DFT results

Neutral antisite Y on the Ga sublattice (Y<sub>Ga</sub>) (site 1 of 3) in MgY<sub>4</sub>Ga<sub>3</sub> intermetallic [P4/mmm] (32-atom cell) was studied in LDA, where its near-Fermi-level density of states (DOS, window half-width ≈ 0.4 eV) equals 0.848 states/eV per atom.
Zr<sub>2</sub>TiIn intermetallic [P4/mmm] was studied in LDA, where its near-Fermi-level density of states (DOS, window half-width ≈ 0.4 eV) equals 1.161 states/eV per atom.
Ge_C in Al2CMn2Y [P4/mmm] (on 1 of 4 sublattice sites) was studied in r2SCAN, where its near-Fermi-level density of states (DOS, window half-width ≈ 0.4 eV) equals 0.428 states/eV per atom, its spin polarization around the Fermi energy equals 6.08 %, its net spin magnetic moment per cell equals 21.89 Bohr magnetons and its highest spin magnetic moment among all atomic sites equals 3.061 Bohr magnetons.
Within r2SCAN, Ta4Nb3 [R-3m] is found to have a near-Fermi-level density of states (DOS, window half-width ≈ 0.4 eV) of 1.300 states/eV per atom.
A substitutional bismuth impurity at the aluminum site in NiAs-type AlAs (12.5% Bi) was studied in v2-sregTM, where its near-Fermi-level density of states (DOS, window half-width ≈ 0.4 eV) equals 0.208 states/eV per atom.
Within MS0, SrMg<sub>6</sub>Al<sub>2</sub> intermetallic [P4/mmm] is found to have a near-Fermi-level density of states (DOS, window half-width ≈ 0.4 eV) of 0.383 states/eV per atom.
Within HSE06, Al-site Au (Au<sub>Al</sub>) in titanium aluminum carbide 312 MAX phase (1 in 8) is found to have a near-Fermi-level density of states (DOS, window half-width ≈ 0.4 eV) of 0.257 states/eV per atom.
Within r2SCAN+SOC, ZrAgAl intermetallic [P6<sub>3</sub>/mmc] is found to have a near-Fermi-level density of states (DOS, window half-width ≈ 0.4 eV) of 0.718 states/eV per atom.